Calculated properties

GaSe:Zn (N_Zn = 10^16.65 cm⁻³, T_growth = 900 °C, anion share = 0.8)
functional: VASP (PBEsol with hybrid band edges)
log10 of the solubility limit in cm⁻³: 18.41
supersaturation expressed as a chemical potential difference: -0.660 eV

doped diamond (C) sample (dopant Be, dopant density 10^19/cm³, growth temp. 1100 °C)
functional: VASP (PBEsol with hybrid band edges)
remark: an upper limit
log10 of the solubility limit in cm⁻³: 10.00

Zn-doped (10^18 cm⁻³) CuInSe2 alloyed with 30% CuGaSe2 and grown at 600 °C with an anion share of 1 and a Cu share of 1
functional: VASP (PBEsol with hybrid band edges)
remark: a lower limit
log10 of the solubility limit in cm⁻³: 21.50

Cu2O:Li (N_Li = 10^18.5 cm⁻³, T_growth = 600 °C, anion share = 1)
functional: HSE06 defect energies with PBEsol corrections
log10 of the solubility limit in cm⁻³: 21.25

GaAs with 9% GaSb, doped with 10^18.05 cm⁻³ Zn, grown at 675 °C with anion share 0.8 and 10^−1 bar of hydrogen, annealed at 400 °C
functional: our DFT code (r²SCAN)
log10 of the solubility limit in cm⁻³: 20.47
supersaturation expressed as a chemical potential difference: -0.982 eV

CuBr, doped with 10^15 cm⁻³ Li, grown at 150 °C with anion share 1
functional: VASP (PBEsol with hybrid band edges)
remark: a lower limit
log10 of the solubility limit in cm⁻³: 21.50

Zn-doped CuInSe2 (10^18 cm⁻³) grown at 900 °C with an anion share of 1 and a Cu share of 1
functional: VASP (PBEsol with hybrid band edges)
remark: a lower limit
log10 of the solubility limit in cm⁻³: 21.50

crystal of ZnTe with arsenic doping of 10^20.47 per cm³, thermally annealed at 450 °C following 1000 °C growth at anion share 0.22 under hydrogen at 10^0 bar
functional: HSE (33% exact exchange) defect and phase energies in mass action
log10 of the solubility limit in cm⁻³: 19.82
supersaturation expressed as a chemical potential difference: 0.245 eV

InSe with 20% GaSe, doped with 10^17.6 cm⁻³ Cd, grown at 650 °C with anion share 0.78
functional: VASP (PBEsol with hybrid band edges)
log10 of the solubility limit in cm⁻³: 18.16
supersaturation expressed as a chemical potential difference: -0.188 eV

GaP (Be doping 10^15.4/cm³, N doping 10^18/cm³, growth temp. 600°C, anion share 0.7)
functional: VASP (PBEsol)
remark: an upper limit
log10 of the solubility limit in cm⁻³: 10.00

SnO2 with 15% GeO2, doped with 10^15.4 cm⁻³ N, grown at 600 °C with anion share 1 and 10^0 bar of hydrogen
functional: our DFT code (r²SCAN)
remark: hydrogen from H2 or its compound with the anion, whichever gives it the lower chemical potential; an upper limit
log10 of the solubility limit in cm⁻³: 10.00

Zn-doped CuAlS2 (10^18.5 cm⁻³) grown at 650 °C with an anion share of 1 and a Cu share of 0.75
functional: VASP (PBEsol with hybrid band edges)
log10 of the solubility limit in cm⁻³: 20.46
supersaturation expressed as a chemical potential difference: -0.441 eV

GaAs with 20% GaP, doped with 10^19.3 cm⁻³ Be, grown at 1000 °C with anion share 0.45 and 10^−1 bar of hydrogen, annealed at 550 °C
functional: our DFT code (r²SCAN)
log10 of the solubility limit in cm⁻³: 20.88
supersaturation expressed as a chemical potential difference: -0.755 eV

GaAs:Be (N_Be = 10^20.58 cm⁻³, T_growth = 900 °C, anion share = 0.6)
functional: HSE (33% exact exchange) defect energies in mass action
log10 of the solubility limit in cm⁻³: 20.12

carbon-doped GaP grown at 950 °C and anion share 0 with a dopant concentration of 10^17 cm⁻³
functional: HSE (33% exact exchange) defect and phase energies in mass action
log10 of the solubility limit in cm⁻³: 15.47
supersaturation expressed as a chemical potential difference: 0.495 eV

BP (Be doping 10^18/cm³, O doping 10^16/cm³, growth temp. 1100°C, anion share 1)
functional: VASP (PBEsol)
remark: an upper limit
log10 of the solubility limit in cm⁻³: 10.00

GaAs with 25% GaP, doped with 10^20.7 cm⁻³ Zn, grown at 1000 °C with anion share 0.6
functional: VASP (PBEsol)
log10 of the solubility limit in cm⁻³: 21.16

GaAs, doped with 10^19.4 cm⁻³ Zn, grown at 1000 °C with anion share 0.5
functional: HSE (33% exact exchange) defect and phase energies in mass action
log10 of the solubility limit in cm⁻³: 20.24
supersaturation expressed as a chemical potential difference: -0.448 eV

ZnTe with 8% MgTe, doped with 10^17.65 cm⁻³ Li, grown at 925 °C with anion share 1 and 10^−2.5 bar of hydrogen, annealed at 900 °C
functional: VASP (PBEsol with hybrid band edges)
log10 of the solubility limit in cm⁻³: 20.98
supersaturation expressed as a chemical potential difference: -0.770 eV

CuAlS2 with 10% CuGaS2, doped with 10^18.5 cm⁻³ Zn, grown at 950 °C with anion share 1 and copper share 1
functional: VASP (PBEsol with hybrid band edges)
log10 of the solubility limit in cm⁻³: 21.09
supersaturation expressed as a chemical potential difference: -0.746 eV

ZnSe, doped with 10^19.5 cm⁻³ Li, grown at 1000 °C with anion share 1
functional: VASP (PBEsol with hybrid band edges)
log10 of the solubility limit in cm⁻³: 20.82
supersaturation expressed as a chemical potential difference: -0.254 eV

ZnO, doped with 10^15.4 cm⁻³ N, grown at 600 °C with anion share 1 and 10^0 bar of hydrogen
functional: our DFT code (r²SCAN)
remark: hydrogen from H2 or its compound with the anion, whichever gives it the lower chemical potential; an upper limit
log10 of the solubility limit in cm⁻³: 10.00